| Crystal | Space group | System | Theory | Remark | Result |
|---|---|---|---|---|---|
| quartz (silicon(IV) oxide) | P3_221, No. 154 | (C(O)–Sn(Si)) defect complex, charge -1, spin 1/2, about C1 symmetry, nucleus: O with 2 Si at 1.60 to 1.64 Å, 2.81 Å from the atom with the most spin | PBEsol on HSE06 geometries | - | isotropic ¹⁷O hyperfine constant A_iso -6.87 MHz; anisotropic part b of the ¹⁷O hyperfine interaction (A∥ = a_iso + 2b) -6.21 MHz; nuclear quadrupole coupling constant of ¹⁷O -4.73 MHz; spin density integrated over the atom's Voronoi cell 0.038 electrons |
| monoclinic HfO2 | P21/c | Mn on Hf's site, charge +2, spin 5/2, about C1 symmetry, nucleus: O with 1 Mn at 2.01 Å and 3 Hf at 2.21 to 2.58 Å, 2.01 Å from the atom with the most spin | r²SCAN on HSE06 geometries | in a test radical the isotropic part was over 25% off the all-electron value | isotropic ¹⁷O hyperfine constant A_iso -4.68 MHz; anisotropic part b of the ¹⁷O hyperfine interaction (A∥ = a_iso + 2b) -3.55 MHz |